Calculated properties

Calculations on the (10$\bar{1}$0) face of WRh$_{3}$ (P6$_{3}$/mmc, No. 194) (14.1 Å thick film) with r²SCAN+SOC yield a work function of 4.9 eV.
With HSE06, we obtain for the (0 0 1) face of Fe$_{4}$Pd$_{4}$Ni (I4/mmm, No. 139) (7.2 Å thick film) (remark: doubtful: the run may have ended in a false, metastable or unconverged electronic or spin state) a work function of 4.1 eV.